compound & space group & system & functional & remark & result \\
\hline
Cd2O3Sr & Immm & - & r2SCAN+D4 & - & calculated smallest direct gap 1.072 eV \\
Au2F8LiNa & C2/m & - & SevenNet-l3i5 (machine-learned potential) & - & formation energy -1.74 eV/atom \\
BaBi2O2Se3Sr & Cm & - & PBEsol & without LO-TO splitting & highest zone-center phonon 524 cm-1 \\
CaCuGe2Zn & I-4m2 & - & r2SCAN & - & formation energy -0.42 eV/atom \\
Pd5Ge & R32 & on the lattice of Pd5Sn & r2SCAN+SOC & - & density of states within about 0.2 eV of the Fermi level 0.750 states/eV per atom \\
MgRhRuZr & P4mm & - & TM & - & volume 16.1 Å³/atom \\
Ba2GeSe4 & Ama2 & -2.4% biaxial strain in the (001) plane & PBEsol & - & static dielectric constant 11.9 \\
GaAlN2 & I-42d & -1.5% biaxial strain in the (001) plane & PBEsol & - & calculated band gap 2.92 eV \\
Fe5Ge & C2/m & - & HSE06 & doubtful & volume 12.6 Å³/atom \\
Al2MoRu3 & Cmmm & - & HSE06 & without LO-TO splitting & highest zone-center phonon 348 cm-1 \\
Al3N2P & Imm2 & +0.8% isotropic strain within the (001) plane & r2SCAN & without LO-TO splitting & highest zone-center phonon 661 cm-1 \\
Bi3S2SbTe4 & Pm & - & HSE06+D3(BJ) & - & hole mass (harmonic mean over directions) 0.083 m_e; energy of mixing from Bi2Te2S and Sb2Te2S in the R-3m structure 2.221 meV/atom \\
As2GaIn & Cm & (001)-plane biaxial strain: +1.5%, cell clamped out of plane & PBEsol & - & lowest optical phonon at the zone centre (negative if imaginary) 42.07 cm⁻¹ \\
HfSSe & P3m1 & - & LDA & doubtful: the gap is so narrow that the bands may be crossed or inverted & calculated band gap 0.04 eV \\
MnO6Pd2Pt & Cmmm & - & r2SCAN & - & magnetic moment 0.47 μB/atom \\
GePdZr & P63mc & - & PBEsol & - & density of states within about 0.2 eV of the Fermi level 0.291 states/eV per atom; shear modulus (Hill average) 67.10 GPa; Young's modulus (Hill average) 175.1 GPa; elastic constant C11 257.1 GPa; elastic constant C12 138.8 GPa; elastic constant C13 94.24 GPa \\